Computed values

Calculations on TiMoReS6 [Cm, No. 8] (3 GPa) with BEEF-vdW yield an average DOS within approximately ±0.2 eV of the Fermi level of 0.204 states/eV per atom.
Calculations on delafossite PdCoO2 [R-3m, No. 166] (strained +3.6% in shear between [11-20] and [1-100]) with v2-sregTM yield an average DOS within approximately ±0.2 eV of the Fermi level of 0.143 states/eV per atom.
With HISS, we obtain for BaMgSi3 [I-4m2, No. 119] an average DOS within approximately ±0.2 eV of the Fermi level of 0.254 states/eV per atom, a Voigt–Reuss–Hill shear modulus of 12.82 GPa, a modulus of elasticity (Hill average) of 35.58 GPa, an elastic stiffness constant C11 of 70.19 GPa, an elastic stiffness constant C12 of 39.79 GPa and an elastic stiffness constant C13 of 49.79 GPa.
Calculations on NiIr5 [P-6m2, No. 187] (constrained to the NiCu5 lattice) with vdW-DF-cx yield an average DOS within approximately ±0.2 eV of the Fermi level of 0.981 states/eV per atom.